DFT results

Crystal	Symmetry	Case	Method	Remark	Result
LiYSn2	I4/mmm	-	DFT (PBEsol)	-	formation energy per atom -0.57 eV per atom
NaN3	C2/m	-	GW (G0W0@PBE)	-	theoretical E_gap 7.36 eV
Zr6N	P-31m	-	PET-MAD-S 1.6 (machine-learned potential)	-	polycrystalline shear modulus in the Voigt-Reuss-Hill approximation 54.93 GPa; modulus of elasticity (Hill average) 139.1 GPa; C11 175.3 GPa; C12 63.97 GPa; C13 55.44 GPa; C33 191.8 GPa
Hf5In intermetallic	#123	-	PET-MAD-S 1.6 (machine-learned potential)	-	formation energy per atom -0.01 eV per atom
Cd2OS	#115	-	DFT-LDA	-	theoretical E_gap 0.00 eV
Ti3Se2S4	C2/m	-	r2SCAN meta-GGA	-	mean density of states in a window of roughly ±0.2 eV centred on E_F 0.109 states/eV per atom
BiNY2	#129	-1% isotropic strain within the (110) plane	DFT (PBEsol)	-	mean atomic volume 22.3 Å³ per atom
AgBO2	I-42d	-	rev-vdW-DF2	without LO-TO splitting	highest optical phonon frequency at Γ 935 cm^-1